| compound | symmetry | theory | result |
|---|---|---|---|
| RbKAgCl3 | P21/m, No. 11 | r2SCAN+rVV10 | 4p-projected electron count per Rb site in the occupied bands 6.0; occupied Rb 4p band centre relative to the VBM -8.89 eV; 3p-projected electron count per K site in the occupied bands 6.0; occupied K 3p band centre relative to the VBM -11.33 eV; 4d-projected electron count per Ag site in the occupied bands 9.9; occupied Ag 4d band centre relative to the VBM -1.92 eV |
| CaGeS2 | Pmn21, No. 31 | r2SCAN + spin-orbit coupling | spin splitting of the valence band 3 meV; CB spin splitting 47 meV |
| Zn2NiIrO6 | P21/c, No. 14 | r²SCAN | mean Ni spin magnetic moment including the spin polarization it induces 1.83 μ_B; mean Ir spin magnetic moment including the spin polarization it induces 2.43 μ_B |
| Ac2ZnTiO6 | P4mm, No. 99 | r²SCAN | closest Ti–O contact distance 1.91 angstrom; closest Zn–O contact distance 1.98 angstrom; closest Ac–O contact distance 2.77 angstrom |
| Fe11Si | Cmmm, No. 65 | r²SCAN | calculated band gap Eg 0.00 eV |
| SrAu2F8 | Pnnm, No. 58 | r²SCAN | effective mass of holes in the c direction 7.8 mₑ; hole effective mass along the b axis 12 mₑ; effective mass of holes in the a direction 41 mₑ |
| SmCr4Al8 | I4/mmm, No. 139 | r²SCAN | modulus of rigidity 85.4 GPa; tensile modulus 198 GPa; ν 0.16; D_calc 4.47 g cm⁻³; bulk modulus B 96.5 GPa; universal elastic anisotropy (AU) 0.07 |
| Sc8Ga2Sn | C2/m | r²SCAN | average atomic basin volume of scandium from Bader analysis 16.6 Å³; average atomic basin volume of gallium from Bader analysis 33.6 Å³; average atomic basin volume of tin from Bader analysis 41.1 Å³ |